Simulation summary

r2SCAN predicts that the (100) face of Ba2CrFO3 (P4/nmm) (film thickness 5.9 Å) has a surface energy of 1.0 J/m^2.
HSE06 predicts that neutral N in an interstitial position in intermetallic Ca2Mg3Zn (P6_3/mmc) (36-atom supercell, referenced to the pure elements) (remark: doubtful: it includes the strain energy of another functional's geometry) has a defect formation enthalpy ΔHf of -0.7 eV.
r2SCAN+rVV10 predicts that Ti at the Sc position (site 2 of 2) in yttrium scandium oxide (YScO3) (R3) (1 out of 8) has a substitution energy E_sub of 2.1 eV.
LDA gives the (100) face of calcium aluminum silicide (Ca3Al2Si2) (Immm) (film thickness 10.2 Å) an electronic density of states near the Fermi level (within about 0.2 eV) of 0.800 states/eV per atom.
PBEsol gives the (10-10) face of zirconium aluminum phosphide (Zr6Al2P) (P-62m) (film thickness 19.5 Å) a work function Φ of 3.8 eV.
MACE-MPA-0 (machine-learned potential) gives calcium copper arsenide (CaCuAs) (I4_1md) a V/N of 21 Å³/atom.
r2SCAN predicts that the (110) face of intermetallic AgCuIn2Bi2 (F222) (film thickness 4.8 Å) has a mean nearest-neighbour distance of 2.696 Å, a geometric slab thickness excluding atomic radii of 3.458 Å and a minimum distance between any two atoms of 2.619 Å.
SevenNet-0 (machine-learned potential) gives cesium lanthanum telluride (CsLaTe2) (R-3m) a V/N of 44 Å³/atom.